Simulation summary

Compound & Space group & Case & Method & Remark & Result \\
\hline
BaPbNb2O6 & P4/mmm & - & LDA & - & density of states within about 0.4 eV of the Fermi level 0.299 states/eV per atom \\
hexagonal FeGe & - & Cr_Fe center, 1 out of 18 & HSE06 & - & density of states within about 0.4 eV of the Fermi level 0.332 states/eV per atom; spin polarisation near the Fermi level 7.40 %; largest spin moment on one atom 2.735 μB \\
D03 Fe3Ga & - & Ti_Ga center, 1 out of 8 & r2SCAN & doubtful & density of states within about 0.4 eV of the Fermi level 0.673 states/eV per atom; spin polarisation near the Fermi level -48.68 %; net spin moment of the cell 59.94 μB; largest spin moment on one atom 2.745 μB \\
TiPd3 & I4/mmm, No. 139 & Cd_Pd center (site 2 of 2), 1 out of 24 & HSE12 & - & density of states within about 0.4 eV of the Fermi level 0.273 states/eV per atom \\
Zr2SbP & P63/mmc, No. 194 & Sc_Zr center, 1 out of 16 & r2SCAN-L & - & density of states within about 0.4 eV of the Fermi level 0.381 states/eV per atom \\
Mo6Cr7 & R-3m, No. 166 & - & PBEsol & - & density of states within about 0.4 eV of the Fermi level 1.133 states/eV per atom \\
Y4AsSe3 & Pm-3m & neutral Y interstitial, 32-atom cell & HISS & - & density of states within about 0.4 eV of the Fermi level 0.377 states/eV per atom \\
Cu9ZnGa2 & P4/mmm, No. 123 & V_Cu (q = 0) center (site 2 of 4), 48-atom supercell & PBEsol & - & density of states within about 0.4 eV of the Fermi level 0.299 states/eV per atom \\
SrIrGe3 & I4mm, No. 107 & - & r2SCAN+SOC & - & density of states within about 0.4 eV of the Fermi level 0.353 states/eV per atom \\
FeRu2Sn3 & Imma, No. 74 & - & HSE06 & - & density of states within about 0.4 eV of the Fermi level 0.325 states/eV per atom; spin polarisation near the Fermi level -25.36 %; largest spin moment on one atom 3.090 μB \\
Co5Ag3 & P3m1, No. 156 & Zn_Co center (site 5 of 5), doped with 20% zinc & LAK & - & density of states within about 0.4 eV of the Fermi level 0.639 states/eV per atom; spin polarisation near the Fermi level -60.73 %; net spin moment of the cell 7.575 μB; largest spin moment on one atom 2.066 μB \\
TaSnSSe3 & - & Bi_Se center (next to 1 Sn and 2 Ta) in a sheet, doped with 8.33% bismuth & r2SCAN & - & density of states within about 0.4 eV of the Fermi level 0.190 states/eV per atom \\
Nb2ZnAl3 & P63/mmc & - & HISS & - & density of states within about 0.4 eV of the Fermi level 0.284 states/eV per atom \\
Fe2CoNi5 & Pbam, No. 55 & Co_Ni (q = 0) center (site 3 of 3), 32-atom supercell & r2SCAN & - & density of states within about 0.4 eV of the Fermi level 0.543 states/eV per atom; spin polarisation near the Fermi level -50.28 %; net spin moment of the cell 45.69 μB; largest spin moment on one atom 3.124 μB \\
MgRh2PtB & P4/mmm, No. 123 & - & r2SCAN & - & density of states within about 0.4 eV of the Fermi level 0.599 states/eV per atom \\
Sr3Ir4Sn4 & I-42m & neutral Sn-on-Sr antisite, 33-atom cell & HISS & - & density of states within about 0.4 eV of the Fermi level 0.382 states/eV per atom \\
HfNbZr2Ti4As4 & Amm2, No. 38 & - & OFR2 & - & density of states within about 0.4 eV of the Fermi level 0.607 states/eV per atom; energy of mixing from HfZrTi2As2 and NbZrTi2As2 in the Cmcm structure -2.628 meV/atom \\
Sn5Ge5Si2 & Pm, No. 6 & Sb_Ge center (next to 2 Ge and 2 Sn), 1 out of 10 & r2SCAN+SOC & - & density of states within about 0.4 eV of the Fermi level 0.175 states/eV per atom \\
La2Rh4CuSn3 & P-4m2, No. 115 & - & HSE06 & - & density of states within about 0.4 eV of the Fermi level 0.461 states/eV per atom \\
MoCoGe & Pnma, No. 62 & - & PBEsol & - & density of states within about 0.4 eV of the Fermi level 0.920 states/eV per atom; shear modulus (Hill average) 89.01 GPa; Young's modulus (Hill average) 238.0 GPa; Poisson's ratio (Hill average) 0.337; longitudinal speed of sound in a polycrystal 6.121 km/s; transverse speed of sound in a polycrystal 3.034 km/s \\
Au6Ag5Cu & Immm, No. 71 & - & r2SCAN & - & density of states within about 0.4 eV of the Fermi level 0.259 states/eV per atom \\
TiNi2Si2 & I4/mmm & - & r2SCAN & - & density of states within about 0.4 eV of the Fermi level 0.653 states/eV per atom \\
Pt6PbAl & P4/mmm & - & LDA & - & density of states within about 0.4 eV of the Fermi level 0.496 states/eV per atom \\
Zr4N3 & P-1, No. 2 & Mo_Zr center (5-fold site), 1 out of 16 & r2SCAN+SOC & - & density of states within about 0.4 eV of the Fermi level 0.408 states/eV per atom \\